Calculated properties

Compound; Space group; Case; Functional; Orientationally averaged effective hole mass (harmonic average) [mₑ]
Sn₄TeS₃Se₄; P3m1; freestanding sheet, number of layers: 2; revPBE+D3(BJ); 0.848
InGaSSe; Cm; -; r2SCAN+D3(BJ); 0.355
Cd₉Zn₂HgS₁₂; Cm; -; r2SCAN+D4; 0.403
Mo₂Se₃Te; Pmc2₁; -; PBE+D3(BJ); 1.078